First-principles data

With r2SCAN, we obtain for Ni2Cu3In (P6/mmm) an average volume per atom of 13 Å^3/atom. Calculations on Ti2PtAuAl2 (P-6m2) with r2SCAN yield a d(log moment)/d(log volume) of 0.58 and a bulk modulus under hydrostatic loading of 153 GPa. With r2SCAN, we obtain for SrCu6Sb2 (P4/mmm) an optical dielectric constant (real part, 633 nm) of -3.5 and a dielectric loss factor ε″ at 633 nm wavelength of 12. Calculations on Ti2PdCuGa2 (P-6m2) with r2SCAN yield an average volume per atom of 15 Å^3/atom. With r2SCAN, we obtain for MgSbF6 (R-3) a mean Mg Bader volume of 4.5 Å³, a mean Sb Bader volume of 11.4 Å³ and a mean F Bader volume of 15.8 Å³. Calculations on YFeAl4 (P21/m) with r2SCAN yield an EFG V_zz (Y) of 3.66 ×10²¹ V/m², an Y-site field-gradient asymmetry parameter of 0.78, an EFG V_zz (Fe) of 4.53 ×10²¹ V/m² and a Fe-site field-gradient asymmetry parameter of 0.96. Calculations on Na4AgCu3F12 (Im-3) with r2SCAN+U yield a mean Na Bader volume of 7.3 Å³, a mean Ag Bader volume of 21.3 Å³, a mean Cu Bader volume of 10.6 Å³ and a mean F Bader volume of 14.1 Å³. With r2SCAN, we obtain for Ba2Pd4AuSb3 (P-4m2) a spectral extent of optical hyperbolicity of 0.00 eV and an average imaginary part of the interband relative permittivity (800–2500 nm) of 24. Calculations on Ca2Ni2Al (C2/c) with r2SCAN yield a dip position in the reflection spectrum of 430 nm and a reflectance at the dip of 50 %. Calculations on Nd2ReC2 (Pnma) with r2SCAN yield a Re–C nearest-neighbor distance of 1.90 Å and a Nd–C nearest-neighbor distance of 2.59 Å. With r2SCAN, we obtain for Ca2Pd5Au2In (P4/mbm) an EFG V_zz (Ca) of -2.22 ×10²¹ V/m², a Ca-site field-gradient asymmetry parameter of 0.12, a magnitude of the Ca quadrupole coupling constant of 2.19 MHz, a Ca NQR frequency ν_NQR (highest line) of 0.468 MHz, an EFG V_zz (In) of -11.5 ×10²¹ V/m² and an In-site field-gradient asymmetry parameter of 0.00. With r2SCAN, we obtain for MnPt (P4/mmm) an Im ε_inter at ħω = 0.5 eV of 2.2, an Im ε_inter at ħω = 0.75 eV of 5.7, an Im ε_inter at ħω = 1 eV of 15, an Im ε_inter at ħω = 1.25 eV of 22, an Im ε_inter at ħω = 1.5 eV of 33 and an Im ε_inter at ħω = 2 eV of 55. Calculations on Na2MnSe3 (C2/m) with r2SCAN yield a Neel temperature of 65 K, a T_ord (mean field) of 106 K, a Curie–Weiss temperature of 57 K, a spin-wave bandwidth of 25 meV and a fastest spin-wave speed of 6.3 km s⁻¹. With r2SCAN+rVV10, we obtain for HgGa2Se2S2 (C2) an E(VB) − E(VB−1) of 0.07 eV. With r2SCAN+rVV10, we obtain for BaCaCuTe3 (Cmcm) a n(Ba 5p) per atom summed over filled states of 6.0, an occupied Ba 5p band center relative to the Fermi level of -13.04 eV, a n(Cu 3d) per atom summed over filled states of 9.8, an occupied Cu 3d band center relative to the Fermi level of -2.26 eV, a n(Te 5s) per atom summed over filled states of 1.9 and an occupied Te 5s band center relative to the Fermi level of -10.34 eV. Calculations on Na2Tl3OsO6 (C2/m) with HSE06 yield a calculated band gap of 0.1 eV.